InSc3 (Pm-3m) was studied in DFT-LDA, where its E_f equals -0.36 eV/atom.